First-principles data

V5Rh4Pd [P4/mmm, no. 123]
functional: optB88-vdW
density of states within about 0.4 eV of the Fermi level: 1.071 states/eV per atom

Sr4AgAu3Bi4 [P-43m, no. 215]
functional: DFT-PBEsol
remark: doubtful
density of states within about 0.4 eV of the Fermi level: 0.139 states/eV per atom

Zr2Ir3In2 [R-3m, no. 166], Pt replacing Ir (11-fold site), x_Pt = 8.33%
functional: DFT (r2SCAN)
density of states within about 0.4 eV of the Fermi level: 0.314 states/eV per atom

TiNbGe [P4/nmm, no. 129], Sc replacing Ti, 1 out of 8
functional: hybrid DFT (HSE06)
density of states within about 0.4 eV of the Fermi level: 0.509 states/eV per atom